Simulation summary

Within PBEsol, BaCaRu2O6 (space group P4/mmm) is found to have a N(E) within ~0.2 eV of E<sub>F</sub> of 0.520 states/eV per atom, a degree of spin polarisation around E<sub>F</sub> of 5.89 % and a maximum local spin moment of 1.161 μ_B.
PdAuAgIn (space group F-43m) (+1.5% biaxial strain in the (111) plane) was studied in LDA, where its N(E) within ~0.2 eV of E<sub>F</sub> equals 0.320 states/eV per atom, its avg. Fermi velocity v<sub>F</sub> equals 11.57 10⁵ m/s, its E(ε) − E(0) equals 6.510 meV atom⁻¹ and its ⟨σ<sub>∥</sub>⟩ (tension positive) equals 4.032 GPa.